First-principles data

At the r2SCAN+rVV10 level, glassy Ge–Te–Se (24 at.% Ge, 21 at.% Te and 55 at.% Se) (remark: a learned potential made the glass; this method failed its lab check; its conductivities tend to be low) shows a harmonic (Allen-Feldman) thermal conductivity at 100 K of 0.119 W/m-K, a harmonic (Allen-Feldman) thermal conductivity at 150 K of 0.125 W/m-K, a harmonic (Allen-Feldman) thermal conductivity at 200 K of 0.128 W/m-K, a harmonic (Allen-Feldman) thermal conductivity at 250 K of 0.129 W/m-K, a harmonic (Allen-Feldman) thermal conductivity at 400 K of 0.131 W/m-K and a harmonic (Allen-Feldman) thermal conductivity at 500 K of 0.132 W/m-K. According to r2SCAN+rVV10, glassy Hf-Al-O-N (cation ratio Hf:Al = 54:46, N/(N+O) = 0.44) (remark: a learned potential made the glass; this method failed its lab check; its conductivities tend to be low) has a harmonic (Allen-Feldman) thermal conductivity at 100 K of 0.352 W/m-K, a harmonic (Allen-Feldman) thermal conductivity at 150 K of 0.507 W/m-K, a harmonic (Allen-Feldman) thermal conductivity at 200 K of 0.633 W/m-K, a harmonic (Allen-Feldman) thermal conductivity at 250 K of 0.731 W/m-K, a harmonic (Allen-Feldman) thermal conductivity at 400 K of 0.899 W/m-K and a harmonic (Allen-Feldman) thermal conductivity at 500 K of 0.954 W/m-K. At the r2SCAN+rVV10 level, glassy Si-Sr-O-N (cation ratio Si:Sr = 85:15, N/(N+O) = 0.52) (remark: a learned potential made the glass; this method failed its lab check; its conductivities tend to be low) shows a harmonic (Allen-Feldman) thermal conductivity at 100 K of 0.375 W/m-K, a harmonic (Allen-Feldman) thermal conductivity at 150 K of 0.565 W/m-K, a harmonic (Allen-Feldman) thermal conductivity at 200 K of 0.707 W/m-K, a harmonic (Allen-Feldman) thermal conductivity at 250 K of 0.815 W/m-K, a harmonic (Allen-Feldman) thermal conductivity at 400 K of 1.01 W/m-K and a harmonic (Allen-Feldman) thermal conductivity at 500 K of 1.08 W/m-K. At the r2SCAN+rVV10 level, glassy InAlGaSiOx (In:Al:Ga:Si = 53:30:11:6) (remark: a learned potential made the glass; this method failed its lab check; its conductivities tend to be low) shows a harmonic (Allen-Feldman) thermal conductivity at 600 K of 0.906 W/m-K. According to r2SCAN+rVV10, glassy InSiZnOx (In:Si:Zn = 64:20:16) (remark: a learned potential made the glass; this method failed its lab check; its conductivities tend to be low) has a harmonic (Allen-Feldman) thermal conductivity at 100 K of 0.406 W/m-K, a harmonic (Allen-Feldman) thermal conductivity at 150 K of 0.522 W/m-K, a harmonic (Allen-Feldman) thermal conductivity at 200 K of 0.598 W/m-K, a harmonic (Allen-Feldman) thermal conductivity at 250 K of 0.650 W/m-K, a harmonic (Allen-Feldman) thermal conductivity at 400 K of 0.731 W/m-K and a harmonic (Allen-Feldman) thermal conductivity at 500 K of 0.756 W/m-K. According to r2SCAN+rVV10, glassy SiYAlOx (Si:Y:Al = 48:36:16) (remark: a learned potential made the glass; this method failed its lab check; its conductivities tend to be low) has a harmonic (Allen-Feldman) thermal conductivity at 100 K of 0.414 W/m-K, a harmonic (Allen-Feldman) thermal conductivity at 150 K of 0.568 W/m-K, a harmonic (Allen-Feldman) thermal conductivity at 200 K of 0.673 W/m-K, a harmonic (Allen-Feldman) thermal conductivity at 250 K of 0.746 W/m-K, a harmonic (Allen-Feldman) thermal conductivity at 400 K of 0.872 W/m-K and a harmonic (Allen-Feldman) thermal conductivity at 500 K of 0.916 W/m-K. At the r2SCAN+rVV10 level, glassy HfAlYTaOx (Hf:Al:Y:Ta = 33:30:24:13) (remark: a learned potential made the glass; this method failed its lab check; its conductivities tend to be low) shows a harmonic (Allen-Feldman) thermal conductivity at 600 K of 1.01 W/m-K. At the r2SCAN+rVV10 level, glassy ZnInMgOx (Zn:In:Mg = 51:33:16) (remark: a learned potential made the glass; this method failed its lab check; its conductivities tend to be low) shows a harmonic (Allen-Feldman) thermal conductivity at 600 K of 0.857 W/m-K.